- Bi1 Th1 (Pm-3m): PET-OMat-S (machine-learned potential) polycrystalline P-wave velocity 2.934 km/s, transverse wave speed c_T in a polycrystalline solid 1.343 km/s, elastic Debye temperature θ_D 144.0 K